Simulation summary

InGaAsP [#25] by DFT (PBE) => hole mass (harmonic mean over directions) 0.069 m_e